First-principles data

[r²SCAN] MnNbTa (Imma), ISPIN = 1: calculated band gap Eg = 0.00 eV
[HSE06+D3(BJ)] PtSnTi2S8 (P2/m), biaxially strained by -0.5% in the (001) plane: calculated band gap Eg = 0.61 eV
[DFT-LDA] SrNi2SiGe (I4mm): calculated band gap Eg = 0.00 eV
[r²SCAN] NiCrW (Imma): calculated band gap Eg = 0.00 eV